## amorphous oxide of In and Ga in the atomic ratio 2:1, Ga atom (neighbours O at 1.82, 1.84, 1.85 and 1.88 Å; nearest metal In at 3.05 Å; 4.75 Å from the defect) at an O vacancy (charge +1; the missing O was bonded to 2 In and 2 Ga; nearest metals Ga at 1.8 Å, In at 2.5 Å, Ga at 2.6 Å, In at 2.8 Å and Ga at 3.4 Å)
LAK on r²SCAN geometries results
remark: not checked against measurements; a learned potential made the glass; it may ionize in a larger cell; the isotropic part lacks core polarization; this form is never the stable one in HSE06
isotropic hyperfine parameter for ⁶⁹Ga: 111 MHz
principal ⁶⁹Ga hyperfine coupling constant of smallest magnitude: 107 MHz
intermediate-magnitude ⁶⁹Ga A-tensor principal component: 108 MHz
gallium-69 principal hyperfine parameter A of largest magnitude: 118 MHz

## amorphous 2:3:1 indium-gallium-zinc oxide, Ga atom (neighbours O at 1.85, 1.88 and 1.91 Å; nearest metal Ga at 3.00 Å; 2.28 Å from the defect) with the most spin in its sphere at an O vacancy holding one H (charge 0; as H on metal; the missing O was bonded to 1 In, 1 Ga and 1 Zn; nearest metals In at 1.9 Å, Zn at 2.1 Å, Ga at 2.3 Å, In at 3.3 Å and In at 3.4 Å)
HSE06 on r²SCAN geometries results
remark: not checked against measurements; a learned potential made the glass; it may ionize in a larger cell; this method's Ga and In couplings were 30 to 70% too small in two measured radicals; the isotropic part lacks core polarization; this form is never the stable one in HSE06
isotropic hyperfine parameter for ⁶⁹Ga: 3450 MHz
principal ⁶⁹Ga hyperfine coupling constant of smallest magnitude: 3367 MHz
intermediate-magnitude ⁶⁹Ga A-tensor principal component: 3369 MHz
gallium-69 principal hyperfine parameter A of largest magnitude: 3615 MHz

## amorphous 1:2:1 indium-gallium-zinc oxide, Ga atom (neighbours O at 1.84, 1.87 and 1.91 Å; nearest metal Ga at 3.04 Å; 1.8 Å from the defect) with the most spin in its sphere at an O vacancy (charge +1; the missing O was bonded to 1 In, 2 Ga and 1 Zn; nearest metals Ga at 1.8 Å, In at 1.9 Å, Ga at 2.5 Å, Zn at 2.6 Å and Ga at 3.8 Å)
HSE06 on r²SCAN geometries results
remark: not checked against measurements; a learned potential made the glass; this method's Ga and In couplings were 30 to 70% too small in two measured radicals; the isotropic part lacks core polarization; this form is never the stable one in HSE06
isotropic hyperfine parameter for ⁶⁹Ga: 1492 MHz
principal ⁶⁹Ga hyperfine coupling constant of smallest magnitude: 1434 MHz
intermediate-magnitude ⁶⁹Ga A-tensor principal component: 1436 MHz
gallium-69 principal hyperfine parameter A of largest magnitude: 1605 MHz

## amorphous 1:3:2 indium-gallium-zinc oxide, Ga atom (neighbours O at 1.79, 1.79 and 1.83 Å; nearest metal In at 2.90 Å; 2.42 Å from the defect) at an O vacancy (charge +1; the missing O was bonded to 2 Ga and 1 Zn; nearest metals Zn at 2.0 Å, Ga at 2.3 Å, Ga at 2.4 Å, Ga at 3.0 Å and In at 3.4 Å)
r²SCAN results
remark: not checked against measurements; a learned potential made the glass; this method's Ga and In couplings were 30 to 70% too small in two measured radicals; the isotropic part lacks core polarization; this form is never the stable one in HSE06
isotropic hyperfine parameter for ⁶⁹Ga: 774 MHz
principal ⁶⁹Ga hyperfine coupling constant of smallest magnitude: 725 MHz
intermediate-magnitude ⁶⁹Ga A-tensor principal component: 731 MHz
gallium-69 principal hyperfine parameter A of largest magnitude: 865 MHz

## amorphous 1:3:6 indium-gallium-zinc oxide, Ga atom (neighbours O at 1.78, 1.85, 1.89 and 1.89 Å; nearest metal Zn at 3.06 Å; 3.43 Å from the defect) at an O vacancy holding one H (charge 0; as H on metal; the missing O was bonded to 2 Ga and 2 Zn; nearest metals Zn at 1.8 Å, Zn at 2.2 Å, Ga at 2.7 Å, Ga at 3.1 Å and Ga at 3.4 Å)
LAK on r²SCAN geometries results
remark: not checked against measurements; a learned potential made the glass; the isotropic part lacks core polarization; this form is never the stable one in HSE06
isotropic hyperfine parameter for ⁶⁹Ga: 44.0 MHz
principal ⁶⁹Ga hyperfine coupling constant of smallest magnitude: 41.7 MHz
intermediate-magnitude ⁶⁹Ga A-tensor principal component: 42.2 MHz
gallium-69 principal hyperfine parameter A of largest magnitude: 48.1 MHz

## amorphous oxide of Ga and Zn in the atomic ratio 1:1, Ga atom (neighbours O at 1.80, 1.83 and 1.87 Å; nearest metal Zn at 2.65 Å; 1.49 Å from the defect) with the most spin in its sphere at an O vacancy (charge +1; the missing O was bonded to 1 Ga and 2 Zn; nearest metals Ga at 1.5 Å, Zn at 2.1 Å, Zn at 2.2 Å, Ga at 2.9 Å and Ga at 3.2 Å)
LAK on r²SCAN geometries results
remark: not checked against measurements; a learned potential made the glass; the isotropic part lacks core polarization; this form is never the stable one in HSE06
isotropic hyperfine parameter for ⁶⁹Ga: 1123 MHz
principal ⁶⁹Ga hyperfine coupling constant of smallest magnitude: 1058 MHz
intermediate-magnitude ⁶⁹Ga A-tensor principal component: 1065 MHz
gallium-69 principal hyperfine parameter A of largest magnitude: 1246 MHz

## amorphous 1:4:1 indium-gallium-zinc oxide, Ga atom (neighbours O at 1.81, 1.85, 1.86 and 1.92 Å; nearest metal Ga at 2.90 Å; 4.75 Å from the defect) at an O vacancy (charge +1; the missing O was bonded to 1 In, 2 Ga and 1 Zn; nearest metals In at 2.1 Å, Ga at 2.4 Å, Zn at 2.6 Å, Ga at 2.8 Å and Zn at 3.2 Å)
HSE06 on r²SCAN geometries results
remark: not checked against measurements; a learned potential made the glass; this method's Ga and In couplings were 30 to 70% too small in two measured radicals; the isotropic part lacks core polarization; this form is never the stable one in HSE06
isotropic hyperfine parameter for ⁶⁹Ga: 85.0 MHz
principal ⁶⁹Ga hyperfine coupling constant of smallest magnitude: 83.0 MHz
intermediate-magnitude ⁶⁹Ga A-tensor principal component: 83.0 MHz
gallium-69 principal hyperfine parameter A of largest magnitude: 90.0 MHz

## amorphous In-Ga oxide (In:Ga = 1:2), Ga atom (neighbours O at 1.87, 1.90, 1.93, 1.98 and 2.02 Å; nearest metal Ga at 2.86 Å; 4.14 Å from the defect) at an O vacancy (charge +1; the missing O was bonded to 2 Ga; nearest metals Ga at 1.7 Å, Ga at 1.9 Å, Ga at 2.6 Å, In at 3.3 Å and In at 3.6 Å)
LAK on r²SCAN geometries results
remark: not checked against measurements; a learned potential made the glass; the isotropic part lacks core polarization; this form is never the stable one in HSE06
isotropic hyperfine parameter for ⁶⁹Ga: 35.9 MHz
principal ⁶⁹Ga hyperfine coupling constant of smallest magnitude: 33.1 MHz
intermediate-magnitude ⁶⁹Ga A-tensor principal component: 33.4 MHz
gallium-69 principal hyperfine parameter A of largest magnitude: 41.1 MHz

## amorphous oxide of Ga and Zn in the atomic ratio 2:1, Ga atom (neighbours O at 1.86, 1.89 and 1.93 Å; nearest metal Zn at 2.80 Å; 1.69 Å from the defect) with the most spin in its sphere at an O vacancy (charge +1; the missing O was bonded to 3 Ga; nearest metals Ga at 1.7 Å, Ga at 2.4 Å, Zn at 3.3 Å, Zn at 3.4 Å and Ga at 3.5 Å)
LAK on r²SCAN geometries results
remark: not checked against measurements; a learned potential made the glass; the isotropic part lacks core polarization; this form is never the stable one in HSE06
isotropic hyperfine parameter for ⁶⁹Ga: 3303 MHz
principal ⁶⁹Ga hyperfine coupling constant of smallest magnitude: 3224 MHz
intermediate-magnitude ⁶⁹Ga A-tensor principal component: 3226 MHz
gallium-69 principal hyperfine parameter A of largest magnitude: 3460 MHz

## amorphous oxide of Ga and Zn in the atomic ratio 5:1, Ga atom (neighbours O at 1.89, 1.89 and 1.91 Å; H at 1.84 Å; nearest metal Ga at 2.63 Å; 1.7 Å from the defect) at an O vacancy holding one H (charge 0; as H on metal; the missing O was bonded to 3 Ga; nearest metals Ga at 1.7 Å, Ga at 1.9 Å, Ga at 2.1 Å, Ga at 3.4 Å and Ga at 3.5 Å)
HSE06 on r²SCAN geometries results
remark: not checked against measurements; a learned potential made the glass; it may ionize in a larger cell; this method's Ga and In couplings were 30 to 70% too small in two measured radicals; the isotropic part lacks core polarization; this form is never the stable one in HSE06
isotropic hyperfine parameter for ⁶⁹Ga: 905 MHz
principal ⁶⁹Ga hyperfine coupling constant of smallest magnitude: 869 MHz
intermediate-magnitude ⁶⁹Ga A-tensor principal component: 873 MHz
gallium-69 principal hyperfine parameter A of largest magnitude: 973 MHz

## Ga2O3 with an amorphous structure, Ga atom (neighbours O at 1.87, 1.91, 1.96, 1.97 and 1.99 Å; nearest metal Ga at 2.87 Å; 6.83 Å from the defect) at an O vacancy holding two H (charge +1; as one H on metal and a hydroxyl; the missing O was bonded to 3 Ga; nearest metals Ga at 2.0 Å, Ga at 2.2 Å, Ga at 2.6 Å, Ga at 2.7 Å and Ga at 2.9 Å)
LAK on r²SCAN geometries results
remark: not checked against measurements; a learned potential made the glass; the isotropic part lacks core polarization; this form is never the stable one in HSE06
isotropic hyperfine parameter for ⁶⁹Ga: 78.9 MHz
principal ⁶⁹Ga hyperfine coupling constant of smallest magnitude: 76.5 MHz
intermediate-magnitude ⁶⁹Ga A-tensor principal component: 76.6 MHz
gallium-69 principal hyperfine parameter A of largest magnitude: 83.5 MHz

## low-density a-InGaZnO4 (ρ = 5.24 g/cm³), Ga atom (neighbours O at 1.84, 1.88 and 1.91 Å; nearest metal Zn at 2.68 Å; 1.57 Å from the defect) with the most spin in its sphere at an O vacancy (charge +1; the missing O was bonded to 1 In, 1 Ga and 1 Zn; nearest metals Ga at 1.6 Å, Zn at 2.4 Å, In at 3.3 Å, Zn at 3.3 Å and Zn at 3.4 Å)
r²SCAN results
remark: not checked against measurements; a learned potential made the glass; this method's Ga and In couplings were 30 to 70% too small in two measured radicals; the isotropic part lacks core polarization; this form is never the stable one in HSE06
isotropic hyperfine parameter for ⁶⁹Ga: 2501 MHz
principal ⁶⁹Ga hyperfine coupling constant of smallest magnitude: 2427 MHz
intermediate-magnitude ⁶⁹Ga A-tensor principal component: 2432 MHz
gallium-69 principal hyperfine parameter A of largest magnitude: 2645 MHz

## amorphous oxide of In and Ga in the atomic ratio 1:5, Ga atom (neighbours O at 1.81, 1.86, 1.88 and 1.89 Å; nearest metal Ga at 3.04 Å; 4.7 Å from the defect) at an O vacancy (charge +1; the missing O was bonded to 3 Ga; nearest metals Ga at 1.5 Å, Ga at 2.4 Å, Ga at 2.7 Å, Ga at 2.8 Å and Ga at 3.1 Å)
HSE06 on r²SCAN geometries results
remark: not checked against measurements; a learned potential made the glass; it may ionize in a larger cell; this method's Ga and In couplings were 30 to 70% too small in two measured radicals; the isotropic part lacks core polarization; this form is never the stable one in HSE06
isotropic hyperfine parameter for ⁶⁹Ga: 194 MHz
principal ⁶⁹Ga hyperfine coupling constant of smallest magnitude: 190 MHz
intermediate-magnitude ⁶⁹Ga A-tensor principal component: 190 MHz
gallium-69 principal hyperfine parameter A of largest magnitude: 202 MHz

## amorphous 1:1:4 indium-gallium-zinc oxide, Ga atom (neighbours O at 1.85, 1.86 and 1.87 Å; nearest metal Zn at 2.90 Å; 1.76 Å from the defect) with the most spin in its sphere at an O vacancy holding one H (charge 0; as H on metal; the missing O was bonded to 1 Ga and 2 Zn; nearest metals Ga at 1.8 Å, Zn at 1.9 Å, Zn at 2.1 Å, Zn at 3.2 Å and Zn at 3.2 Å)
HSE06 on r²SCAN geometries results
remark: not checked against measurements; a learned potential made the glass; this method's Ga and In couplings were 30 to 70% too small in two measured radicals; the isotropic part lacks core polarization; this form is never the stable one in HSE06
isotropic hyperfine parameter for ⁶⁹Ga: 1967 MHz
principal ⁶⁹Ga hyperfine coupling constant of smallest magnitude: 1891 MHz
intermediate-magnitude ⁶⁹Ga A-tensor principal component: 1894 MHz
gallium-69 principal hyperfine parameter A of largest magnitude: 2116 MHz

## amorphous oxide of Ga and Zn in the atomic ratio 1:5, Ga atom (neighbours O at 1.85, 1.86 and 1.87 Å; nearest metal Zn at 3.05 Å; 1.67 Å from the defect) with the most spin in its sphere at an O vacancy (charge +1; the missing O was bonded to 1 Ga and 2 Zn; nearest metals Ga at 1.7 Å, Zn at 1.9 Å, Zn at 2.0 Å, Ga at 3.1 Å and Zn at 3.2 Å)
HSE06 on r²SCAN geometries results
remark: not checked against measurements; a learned potential made the glass; this method's Ga and In couplings were 30 to 70% too small in two measured radicals; the isotropic part lacks core polarization; this form is never the stable one in HSE06
isotropic hyperfine parameter for ⁶⁹Ga: 1418 MHz
principal ⁶⁹Ga hyperfine coupling constant of smallest magnitude: 1353 MHz
intermediate-magnitude ⁶⁹Ga A-tensor principal component: 1354 MHz
gallium-69 principal hyperfine parameter A of largest magnitude: 1547 MHz

## amorphous 2:1:3 indium-gallium-zinc oxide, Ga atom (neighbours O at 1.81, 1.86, 2.09 and 2.10 Å; nearest metal Zn at 2.92 Å; 1.85 Å from the defect) with the most spin in its sphere at an O vacancy (charge +1; the missing O was bonded to 2 In, 1 Ga and 1 Zn; nearest metals Ga at 1.8 Å, In at 2.3 Å, In at 2.4 Å, Zn at 2.5 Å and Ga at 3.2 Å)
HSE06 on r²SCAN geometries results
remark: not checked against measurements; a learned potential made the glass; it may ionize in a larger cell; this method's Ga and In couplings were 30 to 70% too small in two measured radicals; the isotropic part lacks core polarization; this form is never the stable one in HSE06
isotropic hyperfine parameter for ⁶⁹Ga: 1087 MHz
principal ⁶⁹Ga hyperfine coupling constant of smallest magnitude: 1048 MHz
intermediate-magnitude ⁶⁹Ga A-tensor principal component: 1051 MHz
gallium-69 principal hyperfine parameter A of largest magnitude: 1163 MHz

## amorphous 1:1:2 indium-gallium-zinc oxide, Ga atom (neighbours O at 1.80, 1.85 and 1.87 Å; nearest metal Zn at 2.79 Å; 1.86 Å from the defect) with the most spin in its sphere at an O vacancy (charge +1; the missing O was bonded to 2 In, 1 Ga and 1 Zn; nearest metals Ga at 1.9 Å, In at 2.1 Å, Zn at 2.5 Å, In at 2.7 Å and Ga at 3.0 Å)
r²SCAN results
remark: not checked against measurements; a learned potential made the glass; this method's Ga and In couplings were 30 to 70% too small in two measured radicals; the isotropic part lacks core polarization; this form is never the stable one in HSE06
isotropic hyperfine parameter for ⁶⁹Ga: 1040 MHz
principal ⁶⁹Ga hyperfine coupling constant of smallest magnitude: 991 MHz
intermediate-magnitude ⁶⁹Ga A-tensor principal component: 993 MHz
gallium-69 principal hyperfine parameter A of largest magnitude: 1135 MHz